DFT results

With r2SCAN, we obtain for AlCr2VO6 (space group R3, #146) a density ρ of 4.87 g/cm³, an energy relative to the most stable decomposition products of 30 meV atom⁻¹ and a cohesive energy of 5.91 eV atom⁻¹. With r2SCAN, we obtain for ZrIr (space group Pnma, #62) a density ρ of 12.82 g/cm³, an energy relative to the most stable decomposition products of 19 meV atom⁻¹, a cohesive energy of 7.36 eV atom⁻¹ and a Fermi-level density of states of 0.51 per eV per atom. With r²SCAN+rVV10, we obtain for HgCd3In8Se16 (space group P-4) a density ρ of 5.65 g/cm³, an energy relative to the most stable decomposition products of 0 meV atom⁻¹ and a cohesive energy of 3.15 eV atom⁻¹. In experiments on KMgBO3 (P213), the density is 2.543 g/cm³ (powder, X-ray density, X-ray diffraction). With r2SCAN, we obtain for KMgBO3 (space group P213) a density ρ of 2.58 g/cm³, an energy relative to the most stable decomposition products of 3 meV atom⁻¹ and a cohesive energy of 5.50 eV atom⁻¹. Calculations on Fe6AlMoP8Se8 (space group P1, #1) with r²SCANh yield a density ρ of 5.83 g/cm³ and an energy relative to the most stable decomposition products of 268 meV atom⁻¹. Calculations on In4GaAl3P8 (space group P1) with r²SCAN+rVV10 yield a density ρ of 3.92 g/cm³, an energy relative to the most stable decomposition products of 7 meV atom⁻¹ and a cohesive energy of 3.83 eV atom⁻¹. Calculations on Zr2Fe3Al (space group R-3m, #166) with r2SCAN yield a density ρ of 6.81 g/cm³, an energy relative to the most stable decomposition products of 15 meV atom⁻¹, a cohesive energy of 5.12 eV atom⁻¹ and a Fermi-level density of states of 0.78 per eV per atom. With r2SCAN, we obtain for Lu2Ru (space group I4/mmm, #139) a density ρ of 10.94 g/cm³, a cohesive energy of 5.42 eV atom⁻¹ and a Fermi-level density of states of 0.375 per eV per atom. Calculations on Cu13O7 (space group C2/m, #12) with r²SCAN+U+rVV10 yield a density ρ of 6.21 g/cm³ and an energy relative to the most stable decomposition products of 35 meV atom⁻¹. Experiment gives CaF2 (Fm-3m) a density of 3.18 g/cm³ (CaF2 type) and a cohesive energy of 1548 kJ/mol, or 5.348 eV per atom (298 K, enthalpy of atomization at 25 C). With r²SCAN+rVV10, we obtain for CaF2 (calcium fluoride) (space group Fm-3m, #225) a density ρ of 3.27 g/cm³, an energy relative to the most stable decomposition products of -1353 meV atom⁻¹ and a cohesive energy of 5.61 eV atom⁻¹. Calculations on LaFeB4 (space group Pbam, #55) with r2SCAN yield a density ρ of 6.05 g/cm³, an energy relative to the most stable decomposition products of 137 meV atom⁻¹, a cohesive energy of 5.94 eV atom⁻¹ and a Fermi-level density of states of 0.20 per eV per atom. With r²SCAN+U, we obtain for AuGe7V16O48 (space group P1, #1) a density ρ of 5.13 g/cm³ and an energy relative to the most stable decomposition products of 80 meV atom⁻¹. Experimentally, SiO2 (phase not stated) has a cohesive energy of 6.43 eV per atom (heats of formation). Experimentally, SiO2 (α) has a density of 2.6 g/cm³. With r2SCAN, we obtain for SiO2 (silica) (space group I41/amd, #141) a density ρ of 1.65 g/cm³, an energy relative to the most stable decomposition products of 21 meV atom⁻¹ and a cohesive energy of 6.45 eV atom⁻¹. Calculations on KMg3Pd(AsO4)3 (space group C2/c, #15) with r2SCAN yield a density ρ of 4.32 g/cm³, an energy relative to the most stable decomposition products of -16 meV atom⁻¹ and a cohesive energy of 4.59 eV atom⁻¹. Calculations on Pt3Cd7 (space group Imm2, #44) with r2SCAN yield a density ρ of 10.34 g/cm³, an energy relative to the most stable decomposition products of 55 meV atom⁻¹, a cohesive energy of 2.74 eV atom⁻¹ and a Fermi-level density of states of 0.27 per eV per atom. With r²SCAN+rVV10, we obtain for Y2MgTe4 (space group R-3m) a density ρ of 5.27 g/cm³, an energy relative to the most stable decomposition products of 72 meV atom⁻¹ and a cohesive energy of 4.36 eV atom⁻¹. Calculations on Ta10MoB4C9 (space group P-3m1, #164) with r2SCAN yield a density ρ of 13.48 g/cm³, a cohesive energy of 8.07 eV atom⁻¹ and a Fermi-level density of states of 0.315 per eV per atom. With r2SCAN, we obtain for Hf4In3C2 (space group P63/mmc, #194) a density ρ of 10.74 g/cm³, an energy relative to the most stable decomposition products of 18 meV atom⁻¹, a cohesive energy of 6.03 eV atom⁻¹ and a Fermi-level density of states of 0.29 per eV per atom. With r2SCAN, we obtain for Cu8Pt3IrTe7I8 (space group Cm, #8) a density ρ of 6.88 g/cm³, an energy relative to the most stable decomposition products of 87 meV atom⁻¹, a cohesive energy of 3.23 eV atom⁻¹ and a Fermi-level density of states of 0.12 per eV per atom. With r²SCAN+rVV10, we obtain for GaVI3 (space group R3c, #161) a density ρ of 4.96 g/cm³, an energy relative to the most stable decomposition products of 142 meV atom⁻¹ and a cohesive energy of 2.96 eV atom⁻¹. Calculations on Mg2NiHg (space group Fm-3m) with HSE06 yield a density ρ of 7.54 g/cm³ and an energy relative to the most stable decomposition products of 87 meV atom⁻¹. With r²SCAN+rVV10, we obtain for Zr2TiTe2 (space group I4/mmm) a density ρ of 6.53 g/cm³, an energy relative to the most stable decomposition products of 60 meV atom⁻¹, a cohesive energy of 5.18 eV atom⁻¹ and a Fermi-level density of states of 0.48 per eV per atom. Calculations on Cd2AlSbCl4 (space group I41/a) with r²SCAN+rVV10 yield a density ρ of 3.61 g/cm³ and a cohesive energy of 2.99 eV atom⁻¹. With r²SCAN+rVV10, we obtain for Hf12HgTl2Pb4B6Bi3 (space group P-6m2) a density ρ of 12.32 g/cm³, an energy relative to the most stable decomposition products of 12 meV atom⁻¹, a cohesive energy of 5.63 eV atom⁻¹ and a Fermi-level density of states of 0.33 per eV per atom.